Simulation summary

Crystal & Case & Theory & Remark & (0/-1) charge transition level above the VBM of Si0.75Ge0.25 [eV] \\
\hline
As on Si's site near the interface of SiO2 on Si0.75Ge0.25(001) strained to Si & a-SiO2 side, 1.2 Å from interface 1, site with 4 O nearest neighbors & HISS & one site in one model; includes a wider rearrangement of the stack; the defect moves or rebonds away from this site; the same calculation in HSE06 missed its lab check & 0.60 \\